MoW2Se3Te3, sheet
functional: GGA-PBEsol
remark: doubtful: the cell and its end members may not have kept one structure
energy of mixing from WSeTe and MoSeTe as such sheets: -1.559 meV/atom